First-principles data

We ran r²SCAN on NiCo2ScB in P4/mmm and found that its ρ is 6.63 g/cm^3, its energy relative to the most stable decomposition products is 83 meV per atom and its DOS(E_F) is 0.13 per eV per atom.